First-principles data

cubic K3AsS3 in P2_13, no. 198 was studied in r2SCAN+rVV10, where its formation energy equals -1.1 eV per atom. monoclinic AgAl(SO4)2 in C2/m, no. 12 was studied in r2SCAN, where its formation energy equals -1.7 eV per atom. Within r2SCAN, double perovskite Cs2AgAsBr6 is found to have a formation energy of -1.2 eV per atom. monoclinic V2ClF5 in C2/m, no. 12 was studied in r2SCAN+rVV10, where its formation energy equals -3.0 eV per atom.